With r2SCAN on r2SCAN+rVV10 geometries, we obtain for a Br atom (in Br3Hf; bonded to Hf, and to Hf of the surface; one of 2 alike) of reacted HfBr4 (split into Br3Hf (on Hf and O) and Br (on Hf)) on monoclinic HfO2(-111) hydroxylated to 2.3 bridged and 2.3 terminal OH groups/nm² (adsorbed at a surface density of 0.76 × 10¹⁴ per cm²) (remark: other products may be lower) a Bader charge of Br (ground state) of -0.64 e, a Bader charge of Br (with the core hole, counting its charge) of 0.06 e and an adsorbate's gain of Bader electrons with the core hole (which overstates the charge transfer) of 0.22.